crystal	case	functional	work function [eV]
TiPt	(100)-oriented slab, about 9 Å thick, with Ni for the outermost Pt	PBEsol	4.10